Crystal, Symmetry, System, Theory, Result
HfTiGe, P6̄2m, -, PET-OMat-S (machine-learned potential), lowest q = 0 optical phonon frequency ν_opt (minus sign if imaginary) 99.22 cm⁻¹
Ga2B3N5, Cm, "neutral N vacancy (site 2 of 5), 30-atom cell, from the pure elements", DFT-PBEsol, E_f 2.86 eV
PbAt₂, R3̄m, "2D sheet, 1 monolayer", r2SCAN+rVV10, mean nearest-neighbor separation 3.317 Å; thickness d from the bottommost to the topmost atom 3.952 Å; cell length a 4.614 Å
ThPo₂Br₂, C2/m, "(001) slab, slab thickness = 6.7 Å", DFT-r2SCAN, VBM depth below vacuum 5.39 eV
Nb₆AlSn, Pm3̄, -, PBEsol+DMFT, maximum long-time d-shell magnetic moment in the paramagnetic phase 0.194 Bohr magnetons; largest instantaneous d-shell magnetic moment 1.745 Bohr magnetons; mass enhancement m*/m 1.132
hafnium germanate, P2₁/c, -, DFT-r2SCAN, calculated density 8.064 g/cc; mean nearest-neighbor separation 1.918 Å; cell length a 5.497 Å; b-axis length 4.632 Å; lattice parameter c 5.486 Å; conventional unit cell angle β 111.7 degrees
Zr3B4, Immm, "(010) surface, 8.8 Å film", HSEsol, computed energy gap 0.00 eV
Sc₅Te₈, C2/m, "neutral point defect V_{Te} (site 2 of 3), scandium-rich, 26 atoms/cell", PET-MAD-S 1.6 (machine-learned potential), E_f -1.11 eV
ScAlGeSe, I4̄m2, -, optB88-vdW, formation energy -0.71 eV/atom
YCu₂O₄, I4₁/a, -, HISS, maximum site-projected spin moment 0.723 Bohr magnetons
Sn3Ge5, Pmm2, "neutral Ge vacancy (site 3 of 3), 32-atom cell", DFT-r2SCAN, mean radial shift ⟨Δr⟩ of the defect's first neighbours (negative if inward) -0.526 Å; largest atomic shift in the host crystal 2.178 Å
BaO₆Cl₂, Fdd2, -, DFT-PBEsol, computed energy gap 5.24 eV